Computed values

Crystal & Symmetry & Case & Functional & Calculated electronic band gap [eV] \\
\hline
Zr2PdAuGa2 intermetallic & P-3m1, no. 164 & SL with (m, n) = (2, 2) & LDA & 0.00 \\